{"formula": "amorphous SiO2 surface with an OH density of 4.1 nm⁻²", "case": "reaction O-H* + O-Sb(NMe2)2* → (O)2Sb(NMe2)* + HNMe2 (later ligand exchange; following O-H* + Sb(NMe2)3 → O-Sb(NMe2)2* + HNMe2; the grafted Sb is bonded to one O of the surface), periodic surface cell, 1.45 nm²", "xc": "r²SCAN+rVV10", "remark": "one patch of a glass that a learned potential made", "Bader charge of the reacting O atom at the transition state [e]": -1.56, "Bader charge of the reacting H atom at the transition state [e]": 0.58, "Bader charge of the reacting Sb atom at the transition state [e]": 1.78, "Bader charge of the reacting N atom at the transition state [e]": -1.22}